DFT results

1. Nb$_{2}$SbH$_{2}$Te$_{3}$ (No. 6): r²SCAN calculated density 6.75 g/cc, cohesive energy E$_{c}$ 3.74 eV per atom, density of states at the Fermi level 0.30 per eV per atom